First-principles data

Q: What does DFT-r2SCAN give for YIn(BO3)2 (R-3)?
A: The single-crystal elastic constant C11 is 299 GPa, the single-crystal elastic constant C12 is 131 GPa, the single-crystal elastic constant C13 is 113 GPa, the single-crystal elastic constant C33 is 182 GPa, the single-crystal elastic constant C44 is 67.7 GPa and the single-crystal elastic constant C14 is 25.9 GPa.